1. ordered Sr₀.₅Ca₀.₅ZrO₃ (Pmn2₁, no. 31): HSE06 hybrid DFT theoretical band gap 5.54 eV
2. CsInSe (P4/nmm, no. 129): r2SCAN meta-GGA (remark: doubtful) hole mass (harmonic mean over directions) 1.355 m_e
3. hydrogen bromide phase III, +2.4% equibiaxial strain in (001), other strain components zero: r2SCAN meta-GGA hole mass (harmonic mean over directions) 1.315 m_e
4. Si4C3Ge (Pm), +3.6% shear strain between [100] and [010]: PET-OMat-S (machine-learned potential) energy relative to the unstrained cell 4.790 meV/atom, shear stress 3.374 GPa